Computed values

We ran GGA-PBEsol on Sr₂AlVO₆ in P4/mmm and found that its crystallographic density D_x is 5.298 g/cm3, its ⟨d_NN⟩ is 2.018 Å, its a-axis lattice constant is 3.792 Å, its c lattice constant is 7.610 Å and its average of the 6 shortest interatomic distances from the Al site is 1.922 Å.

When TiSiO₄ in Pmn2₁ is calculated with r²SCAN, the crystallographic density D_x is 4.254 g/cm3, the ⟨d_NN⟩ is 1.822 Å, the a-axis lattice constant is 2.813 Å, the length of lattice vector b is 8.889 Å, the c lattice constant is 4.370 Å and the average of the 6 shortest interatomic distances from the Ti site is 1.942 Å.

When HgZnS₂ in P6₃mc (P3m1 site ordering, fraction of unlike pairs = 50%) is calculated with GGA-PBEsol, the crystallographic density D_x is 6.174 g/cm3 and the ⟨d_NN⟩ is 2.376 Å.

When GaAl₃N₄ in P3m1 is calculated with GGA-PBEsol, the crystallographic density D_x is 4.013 g/cm3, the ⟨d_NN⟩ is 1.903 Å, the a-axis lattice constant is 3.130 Å, the c lattice constant is 10.08 Å and the average of the 4 shortest interatomic distances from the Ga site is 1.934 Å.

When B4N3As in Pmm2 is calculated with PBE+D3(BJ), the crystallographic density D_x is 3.058 g/cm3, the ⟨d_NN⟩ is 1.530 Å, the a-axis lattice constant is 2.710 Å, the length of lattice vector b is 6.635 Å, the c lattice constant is 4.837 Å and the average of the 3 shortest interatomic distances from the As site is 1.777 Å.

We ran GGA-PBE on Ga4PN3 in P-43m and found that its crystallographic density D_x is 5.289 g/cm3, its ⟨d_NN⟩ is 2.056 Å, its a-axis lattice constant is 4.798 Å and its average of the 4 shortest interatomic distances from the P site is 2.236 Å.

When Fe₇Co in Im3̄m ((001) biaxial strain, ε = +2.4%) is calculated with GGA-PBEsol, the crystallographic density D_x is 8.331 g/cm3, the ⟨d_NN⟩ is 2.443 Å, the min. Co–1NN distance is 2.443 Å, the largest Co–ligand distance in the first coordination shell is 2.443 Å and the lattice strain perpendicular to the (001) planes is -2.196 %.

We ran r²SCAN on MgCd₂Se₃ in Cmc2₁ and found that its crystallographic density D_x is 4.809 g/cm3, its ⟨d_NN⟩ is 2.601 Å, its a-axis lattice constant is 4.303 Å, its length of lattice vector b is 22.30 Å, its c lattice constant is 6.995 Å and its average of the 4 shortest interatomic distances from the Se site is 2.630 Å.

When BiScO₃ in Pmm2 is calculated with GGA-PBE, the crystallographic density D_x is 6.534 g/cm3, the ⟨d_NN⟩ is 2.158 Å, the a-axis lattice constant is 3.332 Å, the length of lattice vector b is 4.089 Å, the c lattice constant is 5.632 Å and the average of the 6 shortest interatomic distances from the Bi site is 2.462 Å.

When YMn₂Ge₂C in P4/mmm (opposite spins on successive (001) layers) is calculated with GGA-PBE, the crystallographic density D_x is 7.046 g/cm3 and the ⟨d_NN⟩ is 2.255 Å.

We ran GGA-PBE on Zr₂HfO₆ in P3̄m1 and found that its crystallographic density D_x is 7.627 g/cm3, its ⟨d_NN⟩ is 2.206 Å, its a-axis lattice constant is 3.606 Å, its c lattice constant is 8.834 Å and its average of the 8 shortest interatomic distances from the Hf site is 2.206 Å.

We ran r²SCAN on Ga2AsN3 in R3 and found that its crystallographic density D_x is 5.649 g/cm3, its ⟨d_NN⟩ is 1.949 Å, its a-axis lattice constant is 5.896 Å, its c lattice constant is 15.02 Å and its average of the 4 shortest interatomic distances from the As site is 2.070 Å.